{"compound": "monoclinic CrCsP₂Te₇", "space_group": "C2", "method": "PBE", "shortest Cr–neighbor distance in the first coordination shell [Å]": 2.673, "maximum first-shell Cr–neighbour separation r_max [Å]": 2.755}
{"compound": "monoclinic CrVH", "space_group": "Cm", "method": "PBE", "shortest Cr–neighbor distance in the first coordination shell [Å]": 1.757, "maximum first-shell Cr–neighbour separation r_max [Å]": 1.757}
{"compound": "monoclinic Ru₃Cr₃P₂", "space_group": "Pm", "method": "PBEsol", "shortest Cr–neighbor distance in the first coordination shell [Å]": 2.263, "maximum first-shell Cr–neighbour separation r_max [Å]": 2.891}
{"compound": "monoclinic Ni₂CoCrB₄", "space_group": "Pm", "method": "PBE", "shortest Cr–neighbor distance in the first coordination shell [Å]": 2.134, "maximum first-shell Cr–neighbour separation r_max [Å]": 2.179}